Calculated properties

| crystal | system | functional | remark | result |
|---|---|---|---|---|
| sapphire (Al2O3) | aluminum-site tungsten (WAl), net spin 0 μB at charge -3 and 1 μB at charge -4 | DD-r²SCAN | one charge is never the lowest (negative U); an unsure charge correction; a lower state was found | configuration-coordinate difference ΔQ between the q = -3 and q = -4 equilibrium geometries 9.85 amu^½ Å; maximum displacement of any atom between the q = -3 and q = -4 geometries 1.29 Å |
| baddeleyite-type HfO2 | tantalum–tin defect pair (TaHf–SnHf), net spin 0 μB at charge +1 and 1 μB at charge 0, in a metastable form at charge 0 | hybrid DFT (HSE06) | one charge is never the lowest (negative U) | configuration-coordinate difference ΔQ between the q = +1 and q = 0 equilibrium geometries 1.70 amu^½ Å; maximum displacement of any atom between the q = +1 and q = 0 geometries 0.16 Å |